Calculated properties

r2SCAN meta-GGA gives FeTiN2 [R3m] a volumetric mass density of 5.75 g/cm³, an E_compound − E_competing phases of 67 meV per atom, a cohesion energy of 5.73 eV/atom and an electronic DOS g(EF) of 0.31 per eV per atom.
r2SCAN meta-GGA predicts that ZnBe3Se4 [Pmn2_1] has a volumetric mass density of 4.59 g/cm³, an E_compound − E_competing phases of 16 meV per atom and a cohesion energy of 3.77 eV/atom.
r2SCAN meta-GGA gives Ni2Cd3Si [Fd-3m] a volumetric mass density of 8.84 g/cm³, an E_compound − E_competing phases of 86 meV per atom, a cohesion energy of 3.04 eV/atom and an electronic DOS g(EF) of 0.35 per eV per atom.
r2SCAN meta-GGA gives SrTa2Ru3 [P4/mmm] a volumetric mass density of 11.49 g/cm³, a cohesion energy of 6.32 eV/atom and an electronic DOS g(EF) of 0.44 per eV per atom.